Computed values

- GdPPd3 in No. 129, (001) surface plane: RPBE dissociation barrier of adsorbed N2 (RPBE) 2.80 eV, dissociative adsorption barrier of gas-phase N2 (RPBE) 2.56 eV, E_ads(dissociated N2, adjacent fragments, RPBE) 2.29 eV, DFT-RPBE transition state energy for dissociative chemisorption of N2 2.56 eV, RPBE E_ads(N2, molecular) -0.25 eV
- AlIr2Y2 in No. 71, (001) surface plane: RPBE dissociation barrier of adsorbed N2 (RPBE) 2.30 eV, DFT-RPBE transition state energy for dissociative chemisorption of N2 2.10 eV, RPBE E_ads(N2, molecular) -0.20 eV, E_ads(dissociated N2, adjacent fragments, RPBE) 1.42 eV